## tetragonal Fe<sub>2</sub>CoNi (space group P4/mmm, No. 123)
G0W0 from PBEsol results
lifetime of electrons at 2 eV by G0W0 from PBEsol: 2.1 fs
inelastic mean free path of electrons at 2 eV by G0W0 from PBEsol: 1.4 nm
inelastic mean free path of electrons at 5 eV by G0W0 from PBEsol: 1.1 nm
lifetime of holes at 2 eV by G0W0 from PBEsol: 3.2 fs
inelastic mean free path of holes at 2 eV by G0W0 from PBEsol: 0.5 nm
ratio of majority to minority electrons' paths at 2 eV by G0W0 from PBEsol: 23.9

## rhombohedral YBiSe<sub>2</sub> (space group R-3m, No. 166), start: PBEsol
G0W0 from PBEsol results
lifetime of electrons at 2 eV by G0W0 from PBEsol: 7.7 fs
inelastic mean free path of electrons at 2 eV by G0W0 from PBEsol: 3.5 nm
lifetime of holes at 2 eV by G0W0 from PBEsol: 12.4 fs
inelastic mean free path of holes at 2 eV by G0W0 from PBEsol: 3.5 nm
inelastic mean free path of electrons at 5 eV by G0W0 from PBEsol: 1.6 nm

## D03 Fe<sub>3</sub>Ni
G0W0 from PBEsol results
lifetime of electrons at 2 eV by G0W0 from PBEsol: 2.7 fs
inelastic mean free path of electrons at 2 eV by G0W0 from PBEsol: 0.9 nm
inelastic mean free path of electrons at 5 eV by G0W0 from PBEsol: 1.0 nm
lifetime of holes at 2 eV by G0W0 from PBEsol: 3.2 fs
inelastic mean free path of holes at 2 eV by G0W0 from PBEsol: 0.6 nm
ratio of majority to minority electrons' paths at 2 eV by G0W0 from PBEsol: 31.0

## TiNbS4 (space group P2/m), start: PBEsol
G0W0 from PBEsol results
lifetime of electrons at 2 eV by G0W0 from PBEsol: 1.8 fs
inelastic mean free path of electrons at 2 eV by G0W0 from PBEsol: 0.3 nm
lifetime of holes at 2 eV by G0W0 from PBEsol: 5.6 fs
inelastic mean free path of holes at 2 eV by G0W0 from PBEsol: 2.6 nm
inelastic mean free path of electrons at 5 eV by G0W0 from PBEsol: 0.5 nm

## Ag3Zn5Al3 (space group P3m1), start: PBEsol
G0W0 from PBEsol results
lifetime of electrons at 2 eV by G0W0 from PBEsol: 17.0 fs
inelastic mean free path of electrons at 2 eV by G0W0 from PBEsol: 16.6 nm
lifetime of holes at 2 eV by G0W0 from PBEsol: 11.8 fs
inelastic mean free path of holes at 2 eV by G0W0 from PBEsol: 11.5 nm
inelastic mean free path of electrons at 5 eV by G0W0 from PBEsol: 3.9 nm

## tetragonal Pt<sub>2</sub>Au<sub>4</sub>Zn (space group I4/mmm, No. 139), start: PBEsol
G0W0 from PBEsol results
lifetime of electrons at 2 eV by G0W0 from PBEsol: 12.0 fs
inelastic mean free path of electrons at 2 eV by G0W0 from PBEsol: 14.4 nm
lifetime of holes at 2 eV by G0W0 from PBEsol: 7.7 fs
inelastic mean free path of holes at 2 eV by G0W0 from PBEsol: 2.2 nm
inelastic mean free path of electrons at 5 eV by G0W0 from PBEsol: 2.9 nm

## rhombohedral Ag<sub>3</sub>Au<sub>2</sub>In (space group R32, No. 155), start: PBEsol
G0W0 from PBEsol results
lifetime of electrons at 2 eV by G0W0 from PBEsol: 13.6 fs
inelastic mean free path of electrons at 2 eV by G0W0 from PBEsol: 15.0 nm
lifetime of holes at 2 eV by G0W0 from PBEsol: 16.4 fs
inelastic mean free path of holes at 2 eV by G0W0 from PBEsol: 13.7 nm
inelastic mean free path of electrons at 5 eV by G0W0 from PBEsol: 4.1 nm

## rock-salt LuBi (space group Fm-3m), start: PBEsol
G0W0 from PBEsol results
lifetime of electrons at 2 eV by G0W0 from PBEsol: 17.0 fs
inelastic mean free path of electrons at 2 eV by G0W0 from PBEsol: 9.6 nm
lifetime of holes at 2 eV by G0W0 from PBEsol: 8.8 fs
inelastic mean free path of holes at 2 eV by G0W0 from PBEsol: 3.9 nm
inelastic mean free path of electrons at 5 eV by G0W0 from PBEsol: 1.9 nm

## orthorhombic Ca<sub>2</sub>YNi (space group Cmcm, No. 63), start: PBEsol
G0W0 from PBEsol results
lifetime of electrons at 2 eV by G0W0 from PBEsol: 2.9 fs
inelastic mean free path of electrons at 2 eV by G0W0 from PBEsol: 0.7 nm
lifetime of holes at 2 eV by G0W0 from PBEsol: 3.3 fs
inelastic mean free path of holes at 2 eV by G0W0 from PBEsol: 0.6 nm
inelastic mean free path of electrons at 5 eV by G0W0 from PBEsol: 0.2 nm

## tetragonal Os<sub>4</sub>AlSi<sub>3</sub> (space group P4/mmm, No. 123), start: PBEsol
G0W0 from PBEsol results
lifetime of electrons at 2 eV by G0W0 from PBEsol: 12.5 fs
inelastic mean free path of electrons at 2 eV by G0W0 from PBEsol: 4.6 nm
lifetime of holes at 2 eV by G0W0 from PBEsol: 7.2 fs
inelastic mean free path of holes at 2 eV by G0W0 from PBEsol: 3.0 nm
inelastic mean free path of electrons at 5 eV by G0W0 from PBEsol: 2.6 nm

## orthorhombic Fe<sub>5</sub>CoB<sub>2</sub> (space group Pmn2<sub>1</sub>, No. 31), start: PBEsol
G0W0 from PBEsol results
lifetime of electrons at 2 eV by G0W0 from PBEsol: 2.9 fs
inelastic mean free path of electrons at 2 eV by G0W0 from PBEsol: 0.6 nm
lifetime of holes at 2 eV by G0W0 from PBEsol: 2.7 fs
inelastic mean free path of holes at 2 eV by G0W0 from PBEsol: 0.2 nm
inelastic mean free path of electrons at 5 eV by G0W0 from PBEsol: 0.4 nm
ratio of majority to minority electrons' paths at 2 eV by G0W0 from PBEsol: 11.5

## Sc3Zr2 (space group Cmcm), start: PBEsol
G0W0 from PBEsol results
lifetime of electrons at 2 eV by G0W0 from PBEsol: 3.2 fs
inelastic mean free path of electrons at 2 eV by G0W0 from PBEsol: 0.7 nm
lifetime of holes at 2 eV by G0W0 from PBEsol: 1.6 fs
inelastic mean free path of holes at 2 eV by G0W0 from PBEsol: 0.5 nm
inelastic mean free path of electrons at 5 eV by G0W0 from PBEsol: 0.2 nm